First-principles data

Q: What does harmonic transition-state theory on r2SCAN+rVV10//rev-vdW-DF2 give for *SiClCH₃ → *SiCH₃ + *Cl over Mo(110) (remark: the same calculation in rev-vdW-DF2 missed its lab check on barriers; the saddle is mainly another motion than the bond's breaking)?
A: The log10 of the rate constant of the forward reaction in s⁻¹ at 200 °C is 12.2, the log10 of the rate constant of the forward reaction in s⁻¹ at 300 °C is 12.3, the log10 of the rate constant of the forward reaction in s⁻¹ at 400 °C is 12.3 and the log10 of the site-normalized backward rate constant in s⁻¹ at unit coverages, 300 °C is -3.5.

Task: estimate the r²SCAN result for an In atom (bonded to 4 O; 3.33 Å from the defect) at an O vacancy (charge +2; the missing O was bonded to 3 In and 1 Zn; nearest metals In at 2.2 Å, In at 2.6 Å, Zn at 2.7 Å, In at 2.7 Å and In at 3.3 Å) in a-In–Ga–Zn–O with cation ratio In:Ga:Zn = 2:1:1 (remark: not checked against measurements; a learned potential made the glass; includes a lasting rearrangement of the glass; without the cell's charged background, about 0.2 eV higher per unit of positive charge; with the core hole its sign may differ).
Answer: initial-state In 1s core-level binding energy shift relative to the In average in the defect-free film 0.57 eV and change in the atom's initial-state In 1s binding energy on introducing the defect 0.11 eV

Q: What does a collision-limit estimate on ωB97M(2)//PBE0-D3(BJ) give for the gas-phase reaction SbMe2(SH) → SbMe2 + SH (remark: not checked against measurements)?
A: The log10 of the upper-bound first-order rate constant (s⁻¹) in the high-pressure limit at 200 °C is -12.7, the log10 of the upper-bound first-order rate constant (s⁻¹) in the high-pressure limit at 300 °C is -7.5 and the log10 of the upper-bound first-order rate constant (s⁻¹) in the high-pressure limit at 400 °C is -3.8.

Q: What does scalar-relativistic r2SCAN give for a pair of neutral Pd and Tl atoms in vacuum (minimum-energy electronic state among those found)?
A: The ε_HOMO(R = 0.9 Å) is -5.33 eV, the ε_HOMO(R = 1 Å) is -6.41 eV, the ε_HOMO(R = 1.1 Å) is -5.91 eV, the ε_HOMO(R = 1.2 Å) is -5.56 eV, the ε_HOMO(R = 1.3 Å) is -4.27 eV and the ε_HOMO(R = 1.4 Å) is -3.61 eV.

Q: What does transition-state theory on ωB97M-V//r2SCAN+rVV10 give for the reaction C4H12NOSi* + H2O → C4H13NOSi + OH* at a full inhibitor layer of bis(dimethylamino)dimethylsilane (bound by SiMe2(NMe2)2 + H* → SiC4H12N* + C2H7N; 1.7 per nm²) on a-HfO₂ slab with 6.7 surface OH per nm² (10 Pa gas pressure, 1.19 nm² cell) (remark: r2SCAN+rVV10 missed its lab check on layers' densities and losses; one patch of a glass that a learned potential made)?
A: The Arrhenius activation energy of the reaction from the adsorbed state at 250 °C is 0.49 eV, the log10 of the rate constant from the adsorbed state in s⁻¹ at 250 °C is 7.1, the log10 of the rate constant of the reverse reaction in s⁻¹ at 250 °C is 12.3, the Ea for desorption of the gaseous product (Arrhenius, 250 °C) is 1.01 eV, the log10 k in s⁻¹ for the product desorption step at 250 °C is 9.5 and the log10 of the reaction probability per impingement at T = 250 °C is -6.8.

Task: estimate the LAK on r2SCAN geometries result for a Ga atom (bonded to 4 O; 3.14 Å from the defect) at an O vacancy (charge 0; the missing O was bonded to 2 In and 1 Ga; nearest metals Ga at 1.5 Å, In at 1.7 Å, In at 2.7 Å, Ga at 3.1 Å and Ga at 3.2 Å) in indium gallium oxide (amorphous, 1 In per 1 Ga) (remark: such values missed their lab check; a learned potential made the glass).
Answer: ⁷¹Ga quadrupole coupling constant (C_Q) 11.5 MHz

Task: estimate the rev-vdW-DF2 result for the reaction Ta((CH3)3CN)(N(CH3)2)3* → Ta(N(CH3)2)3* + (CH3)3CN* on Si-terminated TaSi2(10-12) (remark: this method puts whole depositions too far uphill).
Answer: reaction energy at infinite separation of the adsorbed species -1.43 eV

Task: estimate the r2SCAN+rVV10 result for the reaction La(CO)2* + 3 Cl* → La vacancy + LaCl3(CO)2(g) at a top La atom (originally bonded to 8 Cl) on LaCl₃(101̄0) facet (1.96 nm^2 surface supercell) (remark: not checked against measurements; a state may be metastable).
Answer: desorption energy of the etching product 4.60 eV

Task: estimate the RPBE//r2SCAN+rVV10 result for the reaction H(g) + Cl* → HCl(g) (abstraction by a radical) at a surface C atom at a step's edge on H-covered 4H-SiC(0001) with bilayer steps, apart from the reacting sites (H bonded to a neighbouring C, A = 2.62 nm² per cell) (remark: not checked against measurements).
Answer: precursor-state adsorption energy before reaction (negative = bound) 0.10 eV, ΔE_rxn from the separated reactants to the separated products -1.82 eV, pre-desorption reaction energy, from separated reactants to adsorbed products -1.70 eV and desorption energy of the gaseous product -0.11 eV

Q: What does LAK on r2SCAN geometries give for an O vacancy (charge +1; the missing O was bonded to 1 Ga and 3 Zn; nearest metals Ga at 1.6 Å, Zn at 2.0 Å, Zn at 2.7 Å, Zn at 2.8 Å and Ga at 3.6 Å) in amorphous InGaZnO4 (remark: not checked against measurements; a learned potential made the glass; this form is never the stable one in HSE06)?
A: The standard deviation of the full EPR spectrum due to In, Ga and H hyperfine splittings is 82.3 mT, the standard deviation σ of the entire In, Ga and H hyperfine pattern in ESR after removing the nucleus with the largest contribution is 2.9 mT and the normalized participation ratio of the spin density (~170-atom cell) is 0.036.

Task: estimate the transition-state theory on HSE06-D3(BJ)//r2SCAN+rVV10 result for the reaction [C5H7O2]* + Ru(C6H6)(chd) → [C5H7O2]Ru(C6H6)* + chd (Ru(C6H6)(chd) = (benzene)(1,3-cyclohexadiene)ruthenium) at a full inhibitor layer of acetylacetone (enol) (bound by Hacac + NH2* → C5H7O2* + NH3; 3.4 per nm²) on amorphous Si3N4 with 4.3 NH2 and 4.3 NH per nm² (1.16 nm² cell, gas at 10 Pa) (remark: not checked against measurements; from a constrained structure, not a true saddle; its edge-sharing tetrahedra may be unusually reactive; one patch of a glass that a learned potential made; the products lie above the transition state; the slab has a lower form; with estimated vibrations).
Answer: log10 of the net rate per site in s⁻¹ at 150 °C, ignoring competing reactions -32.3, log10 of the net rate per site in s⁻¹ at 250 °C, ignoring competing reactions -25.8 and log10 of the net rate per site in s⁻¹ at 350 °C, ignoring competing reactions -21.4

Q: What does PBE0-D3(BJ)//ωB97X-D3(BJ) give for gaseous HfF4(thf) (name: tetrafluoro(tetrahydrofuran)hafnium) (remark: not checked against measurements)?
A: The ionization energy without geometry relaxation is 10.96 eV and the adiabatic IE to a weakly bound cationic complex of fragments is 9.75 eV.

Task: estimate the RPBE result for Si on the Ru site at the coincidence interface between RuAl(110) and Ta-terminated TaN(0001) in the WC structure (interfacial solute density of one atom per 1.51 nm², 6:10 surface cells in coincidence at 24.7°, TaN side strained by 1.6% and -0.5%) (remark: not checked against measurements; an idealized interface, with no sites tried inside the TaN; a lower, rearranged form isn't counted).
Answer: E_seg at the most stable segregation site, relative to a substitutional site in bulk RuAl (negative if bound) -0.33 eV

Task: estimate the r²SCAN result for an extra Ca atom in hydrogenated amorphous carbon (a-C:H) with 36% H (charge +1, mean over cells' lowest sites) (remark: this method missed its lab check; the glass is a bond-switching model; charge or spin leaves the guest in some cells).
Answer: nearest-neighbour distance from Ca 2.19 Å

Q: What does r2SCAN+rVV10 give for a free-standing (011) film of 8 cation layers cut from monoclinic (P21/c) ZrO2 (with 3 × (O added as a peroxide) on each face per 38 Å² cell) (remark: not checked against measurements; the k-mesh can miss a band edge)?
A: The bulk-referenced electron affinity (average of the two surfaces) is 3.51 eV.

Q: What does r²SCAN give for O-deficient, N-doped monoclinic Hf₀.₅Zr₀.₅O₂ (P21/c), 3.12% of anion sites holding N and 1.56% of O sites empty for charge neutrality (on a (001) polar-phase template at +2% epitaxial strain, in its own energetically favored orientation, one Hf₁₆Zr₁₆O₆₁N₂ quasirandom configuration) (remark: not checked against measurements)?
A: The pseudocubic lattice parameter, shortest axis is 5.154 Å, the second-longest pseudocubic lattice parameter is 5.154 Å and the longest pseudocubic lattice parameter is 5.368 Å.